First-principles data

Calculations on Si• with Ge, O and Si back bonds near the interface of HfO2/SiO2 on Si0.75Ge0.25(001) coherently strained to Si (0.6 Å into the Si0.75Ge0.25 from interface 1, the upper (001) face of Si0.75Ge0.25 against SiO2, total charge 0, reaction: Si• + H2O → Si-OH + H) with RPBE (remark: one path at one site in one model; the released atom ends up bonded, not free; an end point may not be fully relaxed; the products have a lower arrangement; not checked against measurements) yield an energy change from the isolated neutral dangling bond and gaseous H2O to the final state of 0.36 eV. With r²SCAN, we obtain for a Si dangling-bond site (neighbours: two C, one O) near the SiO2-on-3C-SiC(001) interface (0.8 Å into the 3C-SiC from interface 1, total charge 0, reaction: Si• + H2O → Si-OH + H) (remark: one path at one site in one model; the bonds that change differ from those named; the products have a lower arrangement; not checked against measurements) an energy change from the isolated neutral dangling bond and gaseous H2O to the final state of 1.38 eV.